Calculated properties

AgAuHgO4 (P-1) / optB88-vdW (remark: doubtful: it includes the strain energy of another functional's geometry) / E_mix (ref. Ag2HgO4 and Au2HgO4, both I41/a): -3.835 meV per atom